DFT results

An O atom (bonded to 1 In, 1 Ga and 1 Zn; 2.88 Å from the defect) at an O vacancy holding one H (charge -1; as H on metal; the missing O was bonded to 1 In, 1 Ga and 1 Zn; nearest metals In at 1.7 Å, Ga at 1.8 Å, Zn at 2.1 Å, Zn at 2.8 Å and Ga at 3.1 Å) in a-InGaZnO₄ obtained at a quenching rate of 3 K ps⁻¹ was studied in LAK on r2SCAN geometries (remark: such values missed their lab check; a learned potential made the glass; metals trap two of the electrons, and in HSE06 such forms are almost never as stable as charge +1), where its ¹⁷O C_Q equals 3.14 MHz.